Simulation summary

Crystal & Symmetry & System & Functional & Result \\
\hline
InZn2Sb2 & I4/mmm, No. 139 & +1.2% equibiaxial strain in (110) & PBEsol & volume 23.9 Å³ per atom \\
Sb2B2P3As & P3m1, No. 156 & - & PBEsol & lowest optical phonon at the zone centre (negative if imaginary) 18.35 cm⁻¹ \\
Nb2SeS & Cm & - & MS-B86bl & density of states within about 0.4 eV of the Fermi level 0.633 states/eV per atom \\
AgLa2LiO2Se2 & P-4m2, No. 115 & - & PBEsol & hole mass (harmonic mean over directions) 0.500 m_e \\
Co2Rh3Ru & P3m1, No. 156 & - & PBEsol & magnetic moment 0.53 μB per atom \\
PtCu2Ti & P4/mmm, No. 123 & - & r2SCAN & theoretical band gap 0.00 eV \\
Ag2InF5 & Cmcm & - & HSE06 & theoretical smallest direct gap 3.079 eV \\
Co7Fe2Mn5 & P4/mmm, No. 123 & - & PET-OMat-S (machine-learned potential) & bulk modulus 163 GPa \\